Formula & Symmetry & Theory & Cell volume per atom [A^3/atom] \\
\hline
titanium tungsten carbide (Ti₃WC₄) & P6₃/mmc, hexagonal & r2SCAN & 10.1 \\